Computed values

[r²SCANh] HgZn5Te6 in C222: computed energy band gap = 1.80 eV
[SCAN] NiCuAl2 in P4/mmm, on the lattice of NiPtAl2: magnetic moment per atom = 0.00 μB per atom
[HSE06] ordered CaMnSn0.75Ge0.25 in I4mm, on the lattice of Sr4Mn4Sn3Ge: magnetic moment per atom = 1.60 μB per atom
[vdW-DF-cx] TaWMo2N4 in Pmm2 (remark: doubtful: it includes the strain energy of another functional's geometry): formation energy per atom = -0.91 eV atom⁻¹
[HSEsol] TaVAu6 in Cmmm: computed energy band gap = 0.00 eV
[LDA] Cu2HgPbSe4 in I-42m: density of electronic states g(E) within roughly 0.2 eV on either side of the Fermi level = 0.213 states/eV per atom
[r²SCAN] ordered Al0.75In0.25Te in Pm-3m: density of electronic states g(E) within roughly 0.4 eV on either side of the Fermi level = 0.369 states/eV per atom, largest normal-mode wavenumber at the simulation cell's Brillouin-zone center = 148.3 1/cm, formation energy referenced to the Fm-3m phases of InTe and AlTe = 31.86 meV/atom
[PBEsol] Ag2SnF6 in P-31m, on the lattice of Na2SnF6 (remark: doubtful): low-frequency dielectric constant = 7.8
[HSE06] LaAuZnP2 in P3m1: computed energy band gap = 0.43 eV
[mTASK] CaCd3 in Pm-3m, on the lattice of CaIn3: density of electronic states g(E) within roughly 0.2 eV on either side of the Fermi level = 0.454 states/eV per atom, Fermi velocity averaged over the Fermi surface = 9.857 10⁵ m/s
[optB88-vdW] TiZrGeSe6 in R3 (remark: doubtful: it includes the strain energy of another functional's geometry): formation energy per atom = -0.87 eV atom⁻¹
[PET-OMAD-S (machine-learned potential)] Pb3SnSe4 in R-3m (remark: without LO-TO splitting): highest optical phonon frequency at Γ = 144 1/cm
[LDA (VWN)] Co7Ag in Fm-3m: magnetic moment per atom = 1.42 μB per atom
[AM05] CaLaZn4 in F-43m (remark: doubtful: it includes the strain energy of another functional's geometry): formation energy per atom = -0.26 eV atom⁻¹
[PBEsol] SrMgAgBi in F-43m: volume per atom = 26.3 Å^3/atom
[EAM (force field)] Ta2Pt in I4/mcm: elastic stiffness coefficient c44 = 66.27 GPa, VRH Poisson's ratio = 0.361, aggregate compressional wave velocity VP = 3.979 km/s, speed of sound (shear waves, polycrystal) = 1.854 km/s, θD from the mean sound velocity = 238.1 K